m-HfO2, H(i) center, charge state -1 by DFT-PBEsol -> nearest-neighbor H–Hf distance 1.99 Å, H–Hf stretching force constant for the nearest Hf atom 2.9 eV/Å², distance between H and its 2nd closest neighboring Hf atom 2.03 Å, H–Hf stretching force constant for the 2nd nearest Hf atom 2.0 eV/Å², nearest-neighbor H–O distance 2.11 Å, H–O stretching force constant for the nearest O atom 2.5 eV/Å²